Computed values

MgCu2-type ScAl₂; WC (remark: without LO-TO splitting); top optical phonon 484 cm⁻¹
CoPt3Al2 (Pmma); PBE; largest spin moment on one atom 1.380 μB
Rb₂TeBrF₆ (Fm3̄m); optB88-vdW; density of states within about 0.2 eV of the Fermi level 0.423 states/eV per atom
RuGeO₄ (Cmmm); PBE; theoretical band gap 0.00 eV